Computed values

According to HSE06 on r2SCAN+rVV10 geometries, polar orthorhombic (Pca21) HfO2 with Nb on 6.25% of the cation sites and N on 3.12% of the anion sites (stress-free, one quasi-random Hf30Nb2O62N2 cell, uniform polarization reversal through the tetragonal structure) (remark: the tetragonal structure is distorted) has a theoretical band gap E_g (at the transition state) of 4.80 eV.
According to r2SCAN+rVV10, the Ir(111) surface carrying 15.7 adsorbed hydrogen atoms per nm², with no termination before adsorption (0.76 nm² cell) (remark: from a provisional projection) has a ⟨ICOHP⟩ of the H–Ir bonds of an fcc-site H adatom bonded to 3 Ir of -1.65 eV and an average H-Ir bond order (ICOBI) for added H at an fcc hollow site bonded to 3 Ir of 0.22.
According to optB88-vdW on rev-vdW-DF2 geometries, an ordered monolayer of the phosphonic acid C8H19O3P (R-PO(OH)2 → RPO3H* + ½ H2, R = octyl) on clean Au(111) single-crystal surface (3.92 molecules per nm², 2 per cell) (remark: not checked against measurements; without the herringbone reconstruction) has a reaction energy per molecule relative to the uncoated surface and gas-phase molecules (negative = favorable) of -1.35 eV.
At the HSE level, a-In-Ga-Zn-O (In:Ga:Zn = 2:1:1) containing an O_i defect (at a site where it rests at charge 0 as a peroxide ion, with O bonded to Ga at 1.87 Å, In at 2.22 Å, and O bonded to Zn at 2.12 Å, In at 2.13 Å, In at 2.50 Å, Fermi level at the conduction band minimum, against ½O2) (remark: a learned potential made the glass; not checked against measurements, and a related check on crystals missed; one site in one model) shows an E^f (q = 0) of 1.30 eV.
At the RPBE on rescaled r2SCAN geometries level, Mo3Si in #223 (remark: not checked against measurements) shows an area-normalized bulk ballistic conductance G_bal/A along [111] at 300 K of 0.765 ×10¹⁵ S/m².
According to ωB97X-D3(BJ), gaseous BHFCl⁻ (doublet, anion of: chlorofluoroborane) (remark: the ion is at best metastable) has a zero-point energy of 0.381 eV.
According to RPBE//PBE0-D3(BJ), the gas-phase reaction CH3CCN(CH3)CH3 → CH3CCNCH3 + CH3 has an enthalpy of reaction at 298 K of 214.3 kJ/mol.
At the r²SCAN level, an O atom (bonded to 2 In and 1 Ga at 1.85 to 2.16 Å) in amorphous In-Ga-Zn oxide (In:Ga:Zn = 2:2:1) (defect-free, quenched sample 2) (remark: such values missed their lab check; a learned potential made the glass) shows a ¹⁷O QCC (C_Q) of 4.46 MHz and an EFG asymmetry parameter η of 0.41.